Simulation summary

According to DFT-PBEsol, MgHgTe2 [R3m] has a lowest optical phonon at the zone centre (negative if imaginary) of 25.97 cm⁻¹, a mean lattice thermal conductivity at 300 K of 2.034 W/(m K), a lattice thermal conductivity across the c axis at 300 K of 2.302 W/(m K), a lattice thermal conductivity along the c axis at 300 K of 1.499 W/(m K) and a mean lattice thermal conductivity at 300 K with a single isotope of each element of 2.049 W/(m K).
According to DFT-r2SCAN, the zirconium ruthenium nitride ZrRuN [P4/nmm] has a density of states within about 0.2 eV of the Fermi level of 0.620 states/eV per atom.